Relaxed structures from a DFT study of tricarbonyl(1,3-cyclohexadiene)ruthenium adsorbed on β-Si3N4(0001) with 6.0 NH2 and 6.0 NH per nm²

They can include metastable forms and reference structures, such as a clean host or a free molecule. Learned potentials proposed many of the starting structures, and made any amorphous part.

A slab (C9H53N69O3RuSi45), relaxed in r2SCAN+rVV10 with the first 60 atoms held:
180
Lattice="13.1581 0 0 -6.5791 11.3953 0 0 0 30" pbc="T T F"
H 10.907 0.976 5
H 6.859 1.361 5
H 1.971 1.461 5
H 4.328 4.775 5
H 0.28 5.159 5
H 8.55 5.26 5
H -2.251 8.573 5
H 6.859 8.957 5
H 1.971 9.058 5
H 4.546 1.866 5.36
H -0.657 2.727 5.36
H 9.268 3.005 5.359
H -2.033 5.664 5.36
H 5.922 6.525 5.36
H 2.689 6.803 5.359
H 4.546 9.463 5.36
H -0.657 10.323 5.36
H -3.89 10.602 5.359
N 8.772 0 6.197
Si 10.487 0.212 6.197
Si 7.731 1.379 6.197
Si 1.52 2.207 6.197
N -0.203 2.392 6.197
N 4.609 2.426 6.197
N 8.752 2.779 6.197
N 2.193 3.798 6.197
Si 3.908 4.011 6.197
Si 1.152 5.177 6.197
Si 8.099 6.006 6.197
N -1.97 6.225 6.197
N 6.376 6.191 6.197
N 2.173 6.577 6.197
N -4.386 7.597 6.197
Si -2.672 7.809 6.197
Si 7.731 8.975 6.197
Si 1.52 9.804 6.197
N -0.203 9.989 6.197
N 4.609 10.023 6.197
N -4.406 10.375 6.197
N 4.386 0 7.649
N 10.985 1.02 7.649
N 1.97 1.372 7.649
N 6.782 1.406 7.649
Si 5.059 1.591 7.649
Si -1.152 2.42 7.649
Si 9.251 3.586 7.649
N -2.193 3.799 7.649
N 4.406 4.818 7.649
N 0.203 5.205 7.649
N 8.549 5.171 7.649
Si -1.52 5.389 7.649
Si 5.427 6.218 7.649
Si 2.672 7.384 7.649
N 4.386 7.597 7.649
N -2.173 8.617 7.649
N 1.97 8.969 7.649
N 6.782 9.003 7.649
Si 5.059 9.188 7.649
Si -1.152 10.017 7.649
Si -3.908 11.183 7.649
N 8.772 0 9.13
Si 10.493 0.201 9.102
Si 7.739 1.391 9.102
Si 1.505 2.208 9.102
N -0.219 2.393 9.095
N 4.617 2.413 9.094
N 8.759 2.794 9.096
N 2.193 3.799 9.131
Si 3.914 3.998 9.101
Si 1.159 5.189 9.103
Si 8.085 6.007 9.103
N -1.962 6.211 9.095
N 6.359 6.191 9.097
N 2.182 6.59 9.096
N -4.387 7.598 9.133
Si -2.665 7.797 9.102
Si 7.737 8.988 9.102
Si 1.506 9.805 9.101
N -0.218 9.987 9.094
N 4.617 10.009 9.095
N -4.4 10.389 9.094
N 10.991 1.003 10.555
N 1.952 1.376 10.556
N 6.796 1.42 10.556
Si 5.077 1.584 10.553
Si -1.164 2.409 10.556
Si 9.245 3.603 10.559
N -2.194 3.8 10.649
N 4.413 4.798 10.557
N 0.216 5.219 10.558
N 8.529 5.177 10.56
Si -1.504 5.386 10.557
Si 5.415 6.206 10.559
Si 2.666 7.399 10.558
N -2.167 8.598 10.557
N 1.952 8.973 10.555
N 6.794 9.019 10.559
Si 5.073 9.185 10.557
Si -1.163 10.004 10.555
Si -3.909 11.2 10.553
N -2.191 11.394 10.641
N 4.386 7.597 10.656
N -0.157 2.42 11.936
N 4.56 2.443 11.934
N 8.75 2.729 11.941
N 6.422 6.223 11.942
N -2.016 6.252 11.94
N 2.174 6.522 11.941
N -0.159 10.019 11.937
N 4.557 10.051 11.938
N -4.393 10.323 11.934
Si 10.476 0.234 12.022
Si 7.722 1.365 12.022
Si 1.536 2.206 12.021
Si 3.897 4.013 12.014
Si 1.144 5.159 12.022
Si 8.118 6.011 12.024
Si -2.679 7.825 12.022
Si 7.729 8.967 12.017
Si 1.536 9.812 12.013
N 8.772 0.003 12.177
N 2.192 3.796 12.182
N -4.386 7.601 12.188
H 4.148 1.81 12.619
H 9.507 2.682 12.624
H -0.501 3.09 12.624
H -2.429 5.618 12.623
H 2.931 6.47 12.621
H 6.082 6.897 12.626
H 4.124 9.424 12.615
H -3.635 10.277 12.614
H -0.496 10.7 12.617
N 10.913 1.135 13.426
N 6.726 1.286 13.431
N 2.097 1.376 13.428
N 4.348 4.9 13.423
N 0.148 5.092 13.432
N 8.677 5.181 13.431
N -2.24 8.728 13.428
N 6.731 8.939 13.434
N 2.088 8.976 13.426
H 6.054 9.69 13.497
H 1.788 0.424 13.565
H 11.891 1.341 13.565
H 6.059 2.03 13.578
H 8.372 4.23 13.579
H 5.329 5.1 13.556
H -0.52 5.837 13.573
H 1.737 8.036 13.552
H -1.263 8.944 13.563
H 10.473 0.823 14.28
H 7.224 1.059 14.281
H 2.037 1.909 14.284
H 3.917 4.583 14.28
H 0.637 4.863 14.286
H 8.663 5.718 14.286
H 4.213 7.727 14.349
H -2.676 8.421 14.286
H 7.277 8.897 14.287
H 1.995 9.522 14.273
H 6.473 7.057 15.263
C 4.31 7.239 15.31
C 5.571 6.867 15.83
H 2.26 7.479 15.901
O 3.216 10.911 16.122
C 3.212 7.059 16.214
H 2.715 4.984 16.394
C 3.821 10.003 16.488
C 3.118 5.786 17.028
Ru 4.715 8.439 17.1
H 4.774 4.386 17.245
C 5.559 6.374 17.174
C 6.374 9.344 17.401
C 4.49 5.387 17.593
H 6.526 6.239 17.648
O 7.387 9.859 17.559
H 2.394 5.924 17.833
H 4.455 5.331 18.683
C 4.032 8.378 18.884
O 3.605 8.264 19.941

A slab (C9H53N69O3RuSi45), relaxed in r2SCAN+rVV10 with the first 60 atoms held:
180
Lattice="13.1581 0 0 -6.5791 11.3953 0 0 0 30" pbc="T T F"
H 10.907 0.976 5
H 6.859 1.361 5
H 1.971 1.461 5
H 4.328 4.775 5
H 0.28 5.159 5
H 8.55 5.26 5
H -2.251 8.573 5
H 6.859 8.957 5
H 1.971 9.058 5
H 4.546 1.866 5.36
H -0.657 2.727 5.36
H 9.268 3.005 5.359
H -2.033 5.664 5.36
H 5.922 6.525 5.36
H 2.689 6.803 5.359
H 4.546 9.463 5.36
H -0.657 10.323 5.36
H -3.89 10.602 5.359
N 8.772 0 6.197
Si 10.487 0.212 6.197
Si 7.731 1.379 6.197
Si 1.52 2.207 6.197
N -0.203 2.392 6.197
N 4.609 2.426 6.197
N 8.752 2.779 6.197
N 2.193 3.798 6.197
Si 3.908 4.011 6.197
Si 1.152 5.177 6.197
Si 8.099 6.006 6.197
N -1.97 6.225 6.197
N 6.376 6.191 6.197
N 2.173 6.577 6.197
N -4.386 7.597 6.197
Si -2.672 7.809 6.197
Si 7.731 8.975 6.197
Si 1.52 9.804 6.197
N -0.203 9.989 6.197
N 4.609 10.023 6.197
N -4.406 10.375 6.197
N 4.386 0 7.649
N 10.985 1.02 7.649
N 1.97 1.372 7.649
N 6.782 1.406 7.649
Si 5.059 1.591 7.649
Si -1.152 2.42 7.649
Si 9.251 3.586 7.649
N -2.193 3.799 7.649
N 4.406 4.818 7.649
N 0.203 5.205 7.649
N 8.549 5.171 7.649
Si -1.52 5.389 7.649
Si 5.427 6.218 7.649
Si 2.672 7.384 7.649
N 4.386 7.597 7.649
N -2.173 8.617 7.649
N 1.97 8.969 7.649
N 6.782 9.003 7.649
Si 5.059 9.188 7.649
Si -1.152 10.017 7.649
Si -3.908 11.183 7.649
N 8.772 0 9.131
Si 10.493 0.2 9.102
Si 7.738 1.39 9.102
Si 1.505 2.209 9.099
N -0.219 2.392 9.094
N 4.618 2.413 9.096
N 8.759 2.793 9.095
N 2.193 3.799 9.129
Si 3.914 3.999 9.103
Si 1.159 5.19 9.102
Si 8.085 6.006 9.103
N -1.962 6.212 9.095
N 6.36 6.191 9.096
N 2.181 6.591 9.096
N -4.386 7.597 9.133
Si -2.665 7.797 9.102
Si 7.738 8.987 9.103
Si 1.506 9.805 9.102
N -0.219 9.988 9.095
N 4.618 10.01 9.096
N -4.398 10.388 9.095
N 10.99 1.003 10.556
N 1.952 1.376 10.551
N 6.795 1.42 10.558
Si 5.076 1.587 10.557
Si -1.165 2.409 10.554
Si 9.246 3.602 10.556
N -2.194 3.798 10.645
N 4.412 4.801 10.558
N 0.216 5.219 10.556
N 8.53 5.175 10.558
Si -1.503 5.384 10.555
Si 5.415 6.207 10.557
Si 2.667 7.401 10.558
N -2.168 8.598 10.557
N 1.952 8.974 10.557
N 6.797 9.017 10.559
Si 5.076 9.185 10.559
Si -1.163 10.005 10.557
Si -3.912 11.199 10.555
N 4.386 0 10.651
N 4.386 7.597 10.651
N -0.159 2.423 11.933
N 4.562 2.452 11.94
N 8.756 2.725 11.939
N -2.018 6.245 11.937
N 6.421 6.216 11.94
N 2.171 6.527 11.94
N -0.156 10.018 11.939
N 4.567 10.051 11.941
N -4.402 10.321 11.938
Si 10.479 0.229 12.021
Si 7.727 1.363 12.019
Si 1.535 2.215 12.008
Si 3.897 4.026 12.022
Si 1.143 5.163 12.021
Si 8.115 6.006 12.021
Si -2.681 7.817 12.017
Si 7.725 8.96 12.023
Si 1.539 9.806 12.021
N 8.774 0 12.183
N 2.193 3.801 12.175
N -4.386 7.596 12.189
H 4.14 1.819 12.618
H 9.515 2.676 12.62
H -0.497 3.099 12.617
H -2.432 5.611 12.62
H 2.925 6.485 12.625
H 6.075 6.888 12.625
H 4.157 9.419 12.627
H -3.64 10.278 12.614
H -0.495 10.698 12.621
N 10.919 1.134 13.427
N 6.725 1.298 13.429
N 2.089 1.379 13.415
N 4.33 4.921 13.435
N 0.149 5.083 13.431
N 8.677 5.173 13.429
N -2.223 8.712 13.425
N 6.732 8.895 13.436
N 2.099 8.977 13.43
H 1.733 0.443 13.547
H 11.903 1.332 13.546
H -1.235 8.905 13.528
H 6.064 2.051 13.555
H 8.371 4.22 13.561
H 5.308 5.121 13.586
H -0.517 5.827 13.582
H 1.789 8.028 13.578
H 6.067 9.637 13.6
H 10.525 0.77 14.284
H 7.229 1.101 14.283
H 2 1.923 14.261
H 3.875 4.611 14.283
H 0.641 4.844 14.281
H 8.615 5.706 14.285
H -2.618 8.356 14.285
H 7.203 8.619 14.285
H 2.074 9.518 14.283
H -4.051 10.365 14.951
H 4.224 0.759 15.065
H -1.525 10.649 15.341
C -2.256 11.337 15.781
C -3.585 10.626 15.895
O 5.67 10.897 16.069
O 2.127 3.054 16.439
C 6.649 11.162 16.604
C 1.932 1.99 16.827
H -4.382 8.803 16.888
C -3.815 9.721 16.983
H 4.934 1.531 17.138
C 4.797 0.447 17.151
H 5.775 0.018 17.404
Ru 1.728 0.206 17.452
C 3.81 0.085 18.241
C -3.374 10.182 18.246
C 0.886 0.571 19.134
H 4.005 0.525 19.215
H -3.59 9.633 19.154
O 0.406 0.797 20.149
